[DFT (r2SCAN)] InYSe2 (space group C2/c): average nearest-neighbor distance at the 2-coordinate Y site = 3.026 Å